Simulation summary

Calculations on Zn_Si near the interface of an a-SiO<sub>2</sub> layer on a-InGaZnO<sub>4</sub> (model #2) (d = 5.7 Å from interface 2 into a-SiO<sub>2</sub>, local coordination 4 × O) with DFT-HSE06 (remark: one site in one model; involves a charge at which the stack's own anions bond to each other; not converged with the cell's size; this method missed its lab check) yield a U_eff (q = -1) of 0.03 eV.
Calculations on Re on Al's site in ScAl7N8 (Cm) (an ordered alloy, on the 2a site with 4 N neighbours at a mean 1.91 Å) with r2SCAN with HSE06 band edges (remark: a charge may not be stable; the carriers may be the host's own) yield a highest stable charge state of 4 e.
With r2SCAN molecular dynamics, we obtain for one impact of a neutral 25 eV Ar atom on CH<sub>3</sub>-functionalized amorphous SiO<sub>2</sub> (4.1 Si-CH<sub>3</sub> per nm²) (normally incident, straight-line path 0.98 Å from one H at a height of 1.2 Å above the top and 1.54 Å from a second H at a height of 1.4 Å above the top, T<sub>s</sub> = 0 K, depth positive into the host from its highest atom, negative above) (remark: the total energy wasn't well conserved; one trajectory, not a mean; a learned potential made the glass) a kinetic energy of the impinging particle at a simulation time of 45.2 fs of 6.72 eV, a kinetic energy of the impinging particle at a simulation time of 47.5 fs of 6.08 eV, a kinetic energy of the impinging particle at a simulation time of 124 fs of 5.07 eV, a kinetic energy of the impinging particle at a simulation time of 255.5 fs of 2.04 eV, a kinetic energy of the impinging particle at a simulation time of 389.3 fs of 0.68 eV and a kinetic energy of the impinging particle at a simulation time of 567.9 fs of 1.15 eV.
Calculations on the niobium-tin pair (Nb<sub>Hf</sub>–Sn<sub>Hf</sub>) in m-HfO<sub>2</sub> (charge -2, spin 1/2, about C1 symmetry, nucleus: Hf with 7 O at 2.04 to 2.25 Å, 3.54 Å from the atom with the most spin) with DD-PBE0 on HSE06 geometries (remark: hardly checked against measurements for such a metal; the isotropic part lacks core polarization) yield an isotropic component of the ¹⁷⁷Hf hyperfine tensor of 6.32 MHz and a dipolar ¹⁷⁷Hf hyperfine coupling constant T (A∥ = a<sub>iso</sub> + 2T) of 0.30 MHz.
Calculations on the germanium-nitrogen pair (Ge<sub>Si</sub>–N<sub>i</sub>) in Si-I (spin-polarized, total moment 0 μB at charge state +1 and 1 μB at charge state 0) with HISS (remark: this method missed its lab check) yield a (+1/0) level relative to the valence band maximum of 0.68 eV and a (+1/0) level's depth below the conduction band minimum of 0.74 eV.
With harmonic transition-state theory on RPBE//rev-vdW-DF2, we obtain for oxygen-assisted abstraction Rh(CH<sub>2</sub>CHCH<sub>2</sub>)<sub>3</sub>* + O* → Rh(CH<sub>2</sub>CHCH<sub>2</sub>)<sub>2</sub>* + CH<sub>2</sub>CHCH<sub>2</sub>O* on Rh(111) precovered with 10.2 O per nm² (in-plane cell area 1.57 nm²) (remark: an adsorbed state may be short-lived; only an estimate, as no saddle converged; may be too fast, as any rise to the separated fragments isn't counted) a log10 of the forward rate constant in s⁻¹ at 200 °C, per site at unit coverages of 3.0, a log10 of the forward rate constant in s⁻¹ at 300 °C, per site at unit coverages of 4.9 and a log10 of the forward rate constant in s⁻¹ at 400 °C, per site at unit coverages of 6.2.
With G0W0@ωB97X-D3(BJ)//ωB97X-D3(BJ), we obtain for gaseous SiMe(NH2)3 (name: triamino(methyl)silane) an ionisation energy of occupied level 7, counted from the highest, degenerate levels grouped of 14.2 eV, an ionisation energy of occupied level 8, counted from the highest, degenerate levels grouped of 14.5 eV, an ionisation energy of occupied level 9, counted from the highest, degenerate levels grouped of 16.2 eV, an ionisation energy of occupied level 10, counted from the highest, degenerate levels grouped of 16.6 eV and an ionisation energy of occupied level 11, counted from the highest, degenerate levels grouped of 17.4 eV.
With DFT-r2SCAN, we obtain for the V_Al–Ar complex in TiAl<sub>3</sub> (I4/mmm) (symmetry-distinct Al site of lowest energy, 4 Ar–Ti and 8 Ar–Al contacts) a minimum Ar-Ti distance of 2.72 angstrom, a minimum Ar-Al distance of 2.99 angstrom and a distance from Ar to the nearest ideal Al lattice site (vacant) of 0.00 angstrom.
Calculations on anatase TiO<sub>2</sub> (I41/amd) with a 1.56% F fraction on the O sublattice (9.1×10²⁰ cm⁻³) (non-SOC calculation, ordered array of neutral impurities, host at its undoped r2SCAN lattice constants) with DFT-r2SCAN (remark: the same calculation in HSE06 missed its lab check) yield a computed E<sub>g</sub>(doped) − E<sub>g</sub>(undoped), taken between host-like band edges of 0.075 eV.
Calculations on the gas-phase protolysis NbCl5 + CH3C(O)OH → Nb(CH3C(O)O)Cl4 + HCl with transition-state theory with Eckart tunneling on ωB97M-V//ωB97X-D3(BJ) (remark: this method missed its lab check on rates; overstated, as the saddle lies below the reactants) yield a log10 k<sub>HPL</sub> at 100 °C (k in cm³/molecule/s) of -13.0, a log10 k<sub>HPL</sub> at 200 °C (k in cm³/molecule/s) of -13.2, a log10 k<sub>HPL</sub> at 300 °C (k in cm³/molecule/s) of -13.3 and a log10 k<sub>HPL</sub> at 400 °C (k in cm³/molecule/s) of -13.3.
Calculations on a Zn atom (bonded to 3 O; 3.97 Å from the defect) at an O vacancy with one H 4.1 Å away (charge +1; as H on metal; the missing O was bonded to 2 Ga and 1 Zn; the metals nearest to the vacant site are Zn at 2.0 Å, Ga at 2.5 Å, Ga at 3.3 Å, In at 3.6 Å and In at 3.7 Å) in amorphous InGaZnO<sub>4</sub> with a low mass density of 4.75 g cm⁻³ with HSE06 on r2SCAN geometries (remark: such values missed their lab check; a learned potential made the glass; includes a lasting rearrangement of the glass) yield a C_Q (e²qQ/h) of ⁶⁷Zn of 50.1 MHz.
With binary-encounter-Bethe (BEB) theory on G0W0 levels//ωB97X-D3(BJ), we obtain for gaseous Mo(CO)5(thf) (name: pentacarbonyl(tetrahydrofuran)molybdenum) (remark: not checked against measurements) a peak electron-impact total ionization cross section (TICS) of 34.2 Å² and an electron energy at the peak of the ionisation cross section of 82 eV.